First-principles data

Calculations on Ag2CO3 (P21/m) (at 4 GPa) with r2SCAN yield a GH of 21.46 GPa, an aggregate Young's modulus Y (VRH) of 59.85 GPa, a Poisson's ratio νH in the Hill approximation of 0.394, a polycrystalline P-wave velocity of 4.342 km s⁻¹ and a transverse sound velocity vt of the polycrystalline aggregate of 1.815 km s⁻¹.
Calculations on tetragonal V5Mo2 intermetallic (I4/mmm, no. 139) with PET-OMAD-S (machine-learned potential) yield a GH of 25.57 GPa, an aggregate Young's modulus Y (VRH) of 73.42 GPa, a C11 of 285.7 GPa, a C12 of 142.6 GPa, a C13 of 144.8 GPa and a C33 of 281.2 GPa.
With PET-OMat-S (machine-learned potential), we obtain for cubic calcium gold antimonide (CaAu4Sb) (F-43m, no. 216) a GH of 21.61 GPa, an aggregate Young's modulus Y (VRH) of 60.08 GPa, a C11 of 110.8 GPa, a C12 of 80.88 GPa, a C44 of 27.63 GPa and a Poisson's ratio νH in the Hill approximation of 0.390.
With PBEsol, we obtain for tetragonal potassium sodium osmium oxide (KNaOsO4) (I-4, no. 82) a GH of 6.54 GPa, an aggregate Young's modulus Y (VRH) of 17.47 GPa, a C11 of 34.53 GPa, a C12 of 9.02 GPa and a C13 of 11.83 GPa.
Calculations on tetragonal Ag2CuAsS4 (I-42m, no. 121) with PBEsol yield a GH of 21.23 GPa, an aggregate Young's modulus Y (VRH) of 57.95 GPa, a C11 of 83.90 GPa, a C12 of 58.62 GPa, a C13 of 65.70 GPa and a C33 of 103.0 GPa.
With PET-OMat-S (machine-learned potential), we obtain for trigonal WNbMo4 intermetallic (P-3m1, no. 164) a GH of 104.6 GPa, an aggregate Young's modulus Y (VRH) of 274.7 GPa, a C11 of 377.9 GPa, a C12 of 170.1 GPa, a C13 of 187.1 GPa and a C33 of 357.2 GPa.
With Stillinger-Weber (force field), we obtain for Cd5S2Te3 (I-4m2) a GH of 24.67 GPa, an aggregate Young's modulus Y (VRH) of 63.17 GPa, a C11 of 78.77 GPa, a C12 of 26.66 GPa, a C13 of 35.93 GPa and a C33 of 76.98 GPa.
Calculations on orthorhombic ordered HgSe0.75Te0.25 (Amm2, no. 38) with LDA yield a GH of 14.14 GPa, an aggregate Young's modulus Y (VRH) of 39.00 GPa, a highest zone-center phonon frequency of the computed cell of 176.8 cm⁻¹, a Poisson's ratio νH in the Hill approximation of 0.379, a polycrystalline P-wave velocity of 2.976 km s⁻¹ and a transverse sound velocity vt of the polycrystalline aggregate of 1.314 km s⁻¹.
With MACE-MPA-0 (machine-learned potential), we obtain for monoclinic Cu2Ag3 intermetallic (C2/m, no. 12) a GH of 21.69 GPa, an aggregate Young's modulus Y (VRH) of 60.54 GPa, a Poisson's ratio νH in the Hill approximation of 0.395, a polycrystalline P-wave velocity of 3.630 km s⁻¹, a transverse sound velocity vt of the polycrystalline aggregate of 1.510 km s⁻¹ and a Debye temperature from elastic wave velocities of 203.0 K.
With PET-OMat-S (machine-learned potential), we obtain for AuNi7 (Fm-3m) a GH of 78.05 GPa, an aggregate Young's modulus Y (VRH) of 206.1 GPa, a C11 of 254.8 GPa, a C12 of 159.3 GPa, a C44 of 108.5 GPa and a Poisson's ratio νH in the Hill approximation of 0.320.
With PET-OMAD-S (machine-learned potential), we obtain for hexagonal YRh3Ga2 intermetallic (P6/mmm, no. 191) a GH of 75.49 GPa, an aggregate Young's modulus Y (VRH) of 195.1 GPa, a C11 of 239.1 GPa, a C12 of 83.83 GPa, a C13 of 123.3 GPa and a C33 of 290.4 GPa.
With PBEsol, we obtain for K2CdHgSb2 (P-6m2) a GH of 14.86 GPa, an aggregate Young's modulus Y (VRH) of 36.87 GPa, a C11 of 76.19 GPa, a C12 of 32.52 GPa, a C13 of 7.72 GPa and a C33 of 20.18 GPa.
Calculations on tetragonal Sc2ZnAl intermetallic (P4/mmm, no. 123) with PET-OMAD-S (machine-learned potential) yield a GH of 45.11 GPa, an aggregate Young's modulus Y (VRH) of 112.7 GPa, a C11 of 102.9 GPa, a C12 of 58.91 GPa, a C13 of 63.08 GPa and a C33 of 98.44 GPa.
Calculations on rhombohedral Rh4Bi4Se3S (R3, no. 146) with PBEsol yield a GH of 61.20 GPa, an aggregate Young's modulus Y (VRH) of 157.3 GPa, a highest zone-center phonon frequency of the computed cell of 286.9 cm⁻¹, an energy relative to the composition-weighted average of RhBiSe and RhBiS in their P213 forms of 6.534 meV atom⁻¹, a Poisson's ratio νH in the Hill approximation of 0.285 and a polycrystalline P-wave velocity of 4.434 km s⁻¹.
With HSE06, we obtain for cubic beryllium gallium boride (BeGaB) (F-43m, no. 216) a GH of 125.0 GPa, an aggregate Young's modulus Y (VRH) of 292.9 GPa, a C11 of 363.1 GPa, a C12 of 41.48 GPa, a C44 of 105.5 GPa and a Poisson's ratio νH in the Hill approximation of 0.172.
With PBEsol, we obtain for monoclinic CdZn3SeS2Te (Cm, no. 8) a GH of 23.13 GPa, an aggregate Young's modulus Y (VRH) of 61.37 GPa, a highest zone-center phonon frequency of the computed cell of 284.9 cm⁻¹, an energy relative to the composition-weighted average of CdZn3S3Te and CdZn3Se3Te in their Cm forms of 5.347 meV atom⁻¹, a Poisson's ratio νH in the Hill approximation of 0.327 and a polycrystalline P-wave velocity of 4.179 km s⁻¹.
With PET-OMAD-S (machine-learned potential), we obtain for tetragonal ordered Ta0.5Nb0.5Pt4 (P4/m, no. 83) a GH of 89.61 GPa, an aggregate Young's modulus Y (VRH) of 241.2 GPa, a highest zone-center phonon frequency of the computed cell of 191.6 cm⁻¹, an energy relative to the composition-weighted average of TaPt4 and NbPt4 in their I4/m forms of -0.081 meV atom⁻¹, a Poisson's ratio νH in the Hill approximation of 0.346 and a polycrystalline P-wave velocity of 4.375 km s⁻¹.
With PET-OMat-S (machine-learned potential), we obtain for rhombohedral HfLi3CuZn intermetallic (R3m, no. 160) a GH of 29.74 GPa, an aggregate Young's modulus Y (VRH) of 75.74 GPa, a C11 of 102.6 GPa, a C12 of 37.33 GPa, a C13 of 35.04 GPa and a C33 of 83.75 GPa.
Calculations on rhombohedral In2Ga5P3As4 (R3m, no. 160) with PBEsol yield a GH of 39.21 GPa, an aggregate Young's modulus Y (VRH) of 98.93 GPa, a C11 of 126.9 GPa, a C12 of 42.03 GPa and a C13 of 35.48 GPa.
Calculations on orthorhombic SrGa2Se2Te2 (Cccm, no. 66) with PET-OMAD-S (machine-learned potential) yield a GH of 17.24 GPa, an aggregate Young's modulus Y (VRH) of 42.98 GPa, a Poisson's ratio νH in the Hill approximation of 0.247, a polycrystalline P-wave velocity of 3.141 km s⁻¹, a transverse sound velocity vt of the polycrystalline aggregate of 1.821 km s⁻¹ and a Debye temperature from elastic wave velocities of 195.3 K.
With PBEsol, we obtain for orthorhombic indium thallium aluminum antimonide (In2TlAl2Sb5) (Imm2, no. 44) a GH of 22.44 GPa, an aggregate Young's modulus Y (VRH) of 57.71 GPa, a Poisson's ratio νH in the Hill approximation of 0.286, a polycrystalline P-wave velocity of 3.663 km s⁻¹, a transverse sound velocity vt of the polycrystalline aggregate of 2.007 km s⁻¹ and a Debye temperature from elastic wave velocities of 208.4 K.
With PET-OMat-S (machine-learned potential), we obtain for rhombohedral manganese vanadium fluoride (MnVF6) (R-3, no. 148) a GH of 12.48 GPa, an aggregate Young's modulus Y (VRH) of 27.51 GPa, a C11 of 27.35 GPa, a C12 of -10.45 GPa, a C13 of 12.46 GPa and a C33 of 51.78 GPa.
Calculations on hexagonal IrCu3 intermetallic (P-6m2, no. 187) with MACE-MPA-0 (machine-learned potential) yield a GH of 61.11 GPa, an aggregate Young's modulus Y (VRH) of 163.7 GPa, a C11 of 285.8 GPa, a C12 of 164.2 GPa, a C13 of 96.55 GPa and a C33 of 255.4 GPa.
Calculations on rhombohedral magnesium zinc gallium oxide (MgZnGa4O8) (R3m, no. 160) with PBEsol yield a GH of 84.12 GPa, an aggregate Young's modulus Y (VRH) of 218.9 GPa, a C11 of 323.1 GPa, a C12 of 130.6 GPa and a C13 of 108.2 GPa.
Calculations on tetragonal lanthanum rhodium nickel boride (LaRh2NiB) (P4/mmm, no. 123) with MACE-MPA-0 (machine-learned potential) yield a GH of 43.43 GPa, an aggregate Young's modulus Y (VRH) of 118.1 GPa, a C11 of 243.6 GPa, a C12 of 97.75 GPa, a C13 of 88.34 GPa and a C33 of 224.5 GPa.
With PET-OMAD-S (machine-learned potential), we obtain for tetragonal Cu2IrMg intermetallic (P4/mmm, no. 123) a GH of 63.98 GPa, an aggregate Young's modulus Y (VRH) of 168.2 GPa, a C11 of 194.7 GPa, a C12 of 122.7 GPa, a C13 of 130.9 GPa and a C33 of 200.2 GPa.
With WC, we obtain for CsRbTe (F-43m) a GH of 5.11 GPa, an aggregate Young's modulus Y (VRH) of 13.50 GPa, a C11 of 21.26 GPa, a C12 of 8.22 GPa and a C44 of 4.34 GPa.
Calculations on tetragonal ordered Hf0.5Ti0.5O2 (I41/amd, no. 141) with PET-OMAD-S (machine-learned potential) yield a GH of 48.94 GPa, an aggregate Young's modulus Y (VRH) of 135.8 GPa, a C11 of 334.8 GPa, a C12 of 119.3 GPa, a C13 of 134.4 GPa and a C33 of 366.3 GPa.
With PBEsol, we obtain for CaMnSi2O6 (R-3) a GH of 32.98 GPa, an aggregate Young's modulus Y (VRH) of 88.07 GPa, a C11 of 181.8 GPa, a C12 of 77.04 GPa, a C13 of 58.31 GPa and a C33 of 98.48 GPa.
Calculations on hexagonal RbInPH (P63mc, no. 186) with PET-OMAD-S+D3(BJ) (machine-learned potential) yield a GH of 21.91 GPa, an aggregate Young's modulus Y (VRH) of 54.41 GPa, a C11 of 75.29 GPa, a C12 of 33.19 GPa, a C13 of 20.28 GPa and a C33 of 39.70 GPa.
Calculations on tetragonal zirconium vanadium copper nitride (ZrV2CuN) (P4/mmm, no. 123) with PET-OMAD-S (machine-learned potential) yield a GH of 68.64 GPa, an aggregate Young's modulus Y (VRH) of 183.5 GPa, a C11 of 348.2 GPa, a C12 of 161.5 GPa, a C13 of 74.14 GPa and a C33 of 375.2 GPa.
Calculations on cubic barium hafnium tantalum oxide (Ba2HfTaO6) (Fm-3m, no. 225) with PET-OMAD-S (machine-learned potential) yield a GH of 98.29 GPa, an aggregate Young's modulus Y (VRH) of 249.5 GPa, a C11 of 361.4 GPa, a C12 of 89.78 GPa, a C44 of 78.99 GPa and a Poisson's ratio νH in the Hill approximation of 0.269.